surface reaction CHC* + O* ⟶ C2* + OH* on the Mo(111) slab; harmonic transition-state theory on RPBE//rev-vdW-DF2; log10(kf/s⁻¹) at 200 °C, per site at unit coverages: 5.2; log10(kf/s⁻¹) at 300 °C, per site at unit coverages: 6.6; log10(kf/s⁻¹) at 400 °C, per site at unit coverages: 7.5; log10 kb (s⁻¹ per site, unit coverages) at 300 °C: 6.9